DFT results

Crystal, Space group, System, experiment, Theory, Remark, Result
NiAs-type SnCu, -, -, -, PBE+D3(BJ), -, DOS near EF (about ±0.2 eV) 0.323 states/eV per atom; mean magnitude of the group velocity on the Fermi surface 11.33 10⁵ m/s
Fe, I4/mmm, "neutral Fe vacancy, 32-atom cell", -, GGA-PBE, -, DOS near EF (about ±0.4 eV) 1.293 states/eV per atom; spin polarization around the Fermi energy -0.11 %; net spin magnetic moment per cell 2.411 μB; largest single-site spin moment (m_max) 2.068 μB
Ti4CrFe2Ni, "R3m, #160", -, -, PET-OMat-S (machine-learned potential), without LO-TO splitting, highest Γ-point phonon frequency 282 cm-1
Hf2Si, I4/mcm, "(100) surface, 9.7 Å film", -, GGA-PBE, doubtful: it includes the strain energy of another functional's geometry, specific surface energy 2.64 J/m^2
TiSi3C4, P3m1, "Al substituting for Si (site 1 of 3), 1 in 12", -, PET-OMAD-S (machine-learned potential), -, substitutional energy 1.54 eV
ScPb2NbO6, "Amm2, #38", "neutral interstitial Nb, cell size N_atoms = 30", -, DFT-LDA, doubtful, net spin magnetic moment per cell 0.292 μB; largest single-site spin moment (m_max) 0.079 μB
HfNbCN, "P3m1, #156", "(11-20) facet, 7.7 Å slab", -, GGA-PBEsol, -, ⟨dNN⟩ 2.124 angstrom; film thickness t from the outermost nuclear positions 6.186 angstrom; shortest interatomic distance 2.023 angstrom
SrAg2, "Imma, #74", "(110) facet, 6.0 Å slab", -, r²SCAN, doubtful: it includes the strain energy of another functional's geometry, specific surface energy 0.80 J/m^2
Fe3Co, Cmmm, -, -, GGA-PBEsol, -, a-axis lattice constant 2.796 angstrom; lattice parameter b 3.976 angstrom; length of lattice vector c 7.938 angstrom; volumetric mass density 8.524 g/cm³; ⟨dNN⟩ 2.419 angstrom; shortest interatomic distance 2.415 angstrom
ordered Sn0.25Ge0.5Si0.25O2, "Pm, #6", -, -, rVV10, doubtful: it includes the strain energy of another functional's geometry, formation energy referenced to the P2/m phases of Ge3SiO8 and Sn3SiO8 22.97 meV/atom
PbCd2Zn3Se6, "Cm, #8", "neutral Cd-site vacancy (site 2 of 2), relative to the pure elements, supercell of 36 atoms", -, r²SCAN, doubtful: it includes the strain energy of another functional's geometry, formation enthalpy 2.70 eV
NbSnPtSe4S2, -, two-dimensional structure, -, SCAN, doubtful, work function Φ 4.75 eV
NaMnAs, "P4/nmm, #129", "neutral As-on-Mn antisite, relative to the pure elements, supercell of 24 atoms", -, GGA-PBE, -, formation enthalpy 1.70 eV
orthorhombic MgSiN2, Pna21, "(100) surface, 13.3 Å film", -, LAK, doubtful: it includes the strain energy of another functional's geometry, specific surface energy 2.03 J/m^2
Cu, Fm-3m, "(001) surface, 10.7 Å film", "work function = 4.6 eV (single crystal, (001) face)", GGA-PBE, -, work function Φ 4.37 eV
zabuyelite (Li2CO3), -, "(001) facet, 8.4 Å slab", -, optB88-vdW, doubtful: it includes the strain energy of another functional's geometry, specific surface energy 0.42 J/m^2